Compound	System	Method	Remark	Result
atomic F adsorbed on Ru(0001), with a quarter layer of O in hcp hollows (2×2)	areal density of adsorbates: 0.99 nm⁻²	rev-vdW-DF2	not checked against measurements	adsorption energy (negative if bound) -4.21 eV; adsorption energy (against half a free F2 molecule) -3.03 eV
OH adsorbed on Si0.5Ge0.5(100), with OH on each dimer's Si and H on its Ge, on alternate sides of the row	molecular adsorption, coverage 0.82 nm⁻²	r2SCAN+rVV10	not checked against measurements; one random arrangement of the alloy; a bond of the surface opens	adsorption energy (negative if bound) -3.14 eV
Co(EtCp)2 adsorbed on bare Cu(111)	molecular adsorption, coverage 0.67 nm⁻²	rev-vdW-DF2	the same calculation in r2SCAN+rVV10 missed its lab check	adsorption energy (negative if bound) -1.55 eV
cyclic CH$_{2}$CH$_{2}$CH$_{2}$CH$_{2}$CH$_{2}$CH$_{2}$ adsorbed on the Mo(111) surface	-	RPBE//rev-vdW-DF2	the same calculation in rev-vdW-DF2 missed its lab check	adsorption energy (negative if bound) 0.30 eV; formation energy (against CH4(g) and H2(g)) 5.02 eV
atomic Br adsorbed on hydroxylated α-Al2O3(0001), with 15.3 bridging OH per nm²	coverage 0.73 per nm²	HSE06-D3//r2SCAN+rVV10	not checked against measurements	adsorption energy (negative if bound) -0.88 eV; adsorption energy (against half a free Br2 molecule) 0.27 eV
cyclo[CH(SiH$_{3}$)CHCHCHCH]/C54-TiSi$_{2}$(111), Si-terminated	-	optB88-vdW//rev-vdW-DF2	the same calculation in rev-vdW-DF2 missed its lab check; some starts fell apart, so it may be short-lived	adsorption energy (negative if bound) -0.65 eV; formation energy (against SiH4(g), CH4(g) and H2(g)) 5.31 eV
XeF2 adsorbed on hydroxylated bixbyite Y2O3(111), with 3.1 bridging OH per nm²	coverage 0.52 per nm², intact	HSE06-D3//r2SCAN+rVV10	not checked against measurements; at best metastable, as a reacted form is lower in r2SCAN+rVV10	adsorption energy (negative if bound) -0.63 eV
Al(C$_{2}$H$_{5}$)Cl$_{2}$/Al$_{3}$Sc(111) with mixed Al/Sc termination	-	r2SCAN+rVV10//rev-vdW-DF2	the same calculation in rev-vdW-DF2 missed its lab check	adsorption energy (negative if bound) -1.86 eV; formation energy (against Al(s), CH4(g), HCl(g) and H2(g)) -2.53 eV
octafluorocyclobutane adsorbed on Si(110), with one H on each top Si atom	coverage 0.80 per nm², intact	rev-vdW-DF2//r2SCAN+rVV10	not checked against measurements	adsorption energy (negative if bound) -0.24 eV
SO$_{2}$ on low-cristobalite SiO$_{2}$(101) with OSiMe3 and OH densities of 2.4 and 2.4 per nm², respectively	molecular adsorption, coverage 0.61 nm⁻²	HSE06-D3//r2SCAN+rVV10	not checked against measurements; distant slab atoms move, so it may depend on the cell's size; one of several forms of this termination; at best metastable, as a reacted form is lower in r2SCAN+rVV10	adsorption energy (negative if bound) -0.56 eV
SiH$_{2}$Cl$_{2}$ over hydroxylated h-La$_{2}$O$_{3}$(0001) (hexagonal, 10.0 OH per nm²)	molecular adsorption, coverage 0.83 nm⁻²	HSE06-D3//r2SCAN+rVV10	not checked against measurements; partly dissociated, with a bond stretched by over 18%; one of several forms of this termination; the surface is metastable, as it has a lower form; at best metastable, as a reacted form is lower in r2SCAN+rVV10; a bond of the surface opens	adsorption energy (negative if bound) -2.31 eV
HCl on NH-terminated TiN(111), with 1 ML NH in the next-layer N sites	molecular adsorption, coverage 1.08 nm⁻²	RPA@PBEsol//r2SCAN+rVV10	not checked against measurements; an idealized termination; at best metastable, as a reacted form is lower in r2SCAN+rVV10	adsorption energy (negative if bound) -0.24 eV
Si2Cl6 adsorbed on Si-terminated tetragonal MoSi2(112)	-	rev-vdW-DF2	this method missed its lab check	adsorption energy (negative if bound) -0.58 eV; formation energy (against HCl(g), SiH4(g) and H2(g)) -5.33 eV
Al-terminated Al$_{3}$Ta(110) slab carrying adsorbed Al(CH$_{3}$CH(CH$_{2}$)CH$_{3}$)Cl$_{2}$	-	r2SCAN+rVV10//rev-vdW-DF2	the same calculation in rev-vdW-DF2 missed its lab check	adsorption energy (negative if bound) -2.28 eV; formation energy (against Al(s), CH4(g), HCl(g) and H2(g)) -1.64 eV
HF adsorbed on OH/H$_{2}$O-terminated GaN(0001), 3 OH and 1 H$_{2}$O per 4 top Ga atoms	molecular adsorption, coverage 0.95 nm⁻²	rev-vdW-DF2//r2SCAN+rVV10	not checked against measurements; the slab has an unscreened polarization field; the surface is metastable, as it has a lower form	adsorption energy (negative if bound) -0.90 eV
SiH$_{3}$ adsorption complex on clean Co(0001)	molecular adsorption, coverage 1.19 nm⁻²	vdW-DF2	the same calculation in r2SCAN+rVV10 missed its lab check	adsorption energy (negative if bound) -2.16 eV
SiCl$_{2}$/hydroxylated m-HfO$_{2}$(-111), OH density 2.3 nm⁻² terminal and 2.3 nm⁻² bridging	molecular adsorption, coverage 0.76 nm⁻²	rev-vdW-DF2//r2SCAN+rVV10	not checked against measurements; at best metastable, as a reacted form is lower in r2SCAN+rVV10	adsorption energy (negative if bound) -1.45 eV
(2,4-dimethylpentadienyl)(ethylcyclopentadienyl)ruthenium adsorbed on β-Si3N4(0001) with 6.0 NH2 and 6.0 NH per nm²	molecular adsorption, coverage 0.67 nm⁻²	RPBE-D3//r2SCAN+rVV10	not checked against measurements	adsorption energy (negative if bound) -0.74 eV
MgCp2 adsorbed on bare Ge(100), with buckled dimers (p(2×2))	molecular adsorption, coverage 0.78 nm⁻²	RPBE-D3//r2SCAN+rVV10	the same calculation in r2SCAN+rVV10 missed its lab check; partly dissociated, with a bond stretched by over 18%	adsorption energy (negative if bound) -1.05 eV
WOF$_{4}$/W(110) adsorption system	-	optB88-vdW//rev-vdW-DF2	the same calculation in rev-vdW-DF2 missed its lab check	adsorption energy (negative if bound) -2.90 eV; formation energy (against W(s), HF(g), H2O(g) and H2(g)) -5.41 eV
CO$_{2}$ on F-precovered Rh(111) (11.9 F/nm²)	in-plane cell area 1.01 nm²	RPBE//rev-vdW-DF2	the same calculation in rev-vdW-DF2 missed its lab check on clean surfaces	adsorption energy (negative if bound) 0.37 eV
H$_{2}$S adsorption complex on clean Al(111)	molecular adsorption, coverage 0.91 nm⁻²	vdW-DF2	the same calculation in r2SCAN+rVV10 missed its lab check	adsorption energy (negative if bound) -0.20 eV
AlH3(N(CH3)3) adsorbed on Al/Ni-terminated NiAl(110) precovered with 3.7 (Cp) per nm²	in-plane cell area 1.64 nm²	r2SCAN+rVV10//rev-vdW-DF2	the same calculation in rev-vdW-DF2 missed its lab check on clean surfaces	adsorption energy (negative if bound) -1.16 eV
EtSH adsorbed on a free monolayer of h-BN	coverage 0.74 per nm², intact	ωB97M-V//r2SCAN+rVV10	not checked against measurements	adsorption energy (negative if bound) -0.36 eV
MgCp2 adsorbed on hydroxylated anatase TiO2(001), with 4.7 terminal OH per nm²	molecular adsorption, coverage 0.78 nm⁻²	RPBE-D3//r2SCAN+rVV10	not checked against measurements; partly dissociated, with a bond stretched by over 18%; the real surface's reconstruction is left out	adsorption energy (negative if bound) -0.73 eV
cyclic CH$_{2}$CH$_{2}$CH$_{2}$CH$_{2}$CHCH adsorbed on Si-terminated Mo$_{5}$Si$_{3}$(110)	-	r2SCAN+rVV10//rev-vdW-DF2	the same calculation in rev-vdW-DF2 missed its lab check	adsorption energy (negative if bound) -1.60 eV; formation energy (against CH4(g) and H2(g)) 4.31 eV
HCN adsorbed on Si-terminated CoSi2(111)	-	rev-vdW-DF2	this method missed its lab check	adsorption energy (negative if bound) -1.36 eV; formation energy (against CH4(g), NH3(g) and H2(g)) 1.85 eV
atomic I adsorbate on the Mo$_{3}$Si(110) surface with Si termination	-	optB88-vdW//rev-vdW-DF2	the same calculation in rev-vdW-DF2 missed its lab check	adsorption energy (negative if bound) -2.55 eV; formation energy (against HI(g) and H2(g)) -1.47 eV
dmbd adsorbed on Ru/Si-terminated CsCl-type RuSi(110)	dmbd: 2,3-dimethylbutadiene	r2SCAN+rVV10//rev-vdW-DF2	the same calculation in rev-vdW-DF2 missed its lab check	adsorption energy (negative if bound) -1.63 eV; formation energy (against CH4(g) and H2(g)) 4.88 eV
ZnEt2 adsorbed on bare α-MoO3(010)	molecular adsorption, coverage 0.77 nm⁻²	rev-vdW-DF2//r2SCAN+rVV10	not checked against measurements; the program warned about an electronic state; the gap nearly closes, so it's sensitive to the cell and method; at best metastable, as a reacted form is lower in r2SCAN+rVV10	adsorption energy (negative if bound) -0.75 eV
RhI3 adsorbed on Al/Rh-terminated RhAl(110)	-	rev-vdW-DF2	this method missed its lab check; some starts fell apart, so it may be short-lived	adsorption energy (negative if bound) -6.22 eV; formation energy (against Rh(s), HI(g) and H2(g)) -5.13 eV
TiCl$_{4}$ on clean TaC(100)	molecular adsorption, coverage 0.78 nm⁻²	r2SCAN+rVV10	this method missed its lab check	adsorption energy (negative if bound) -4.72 eV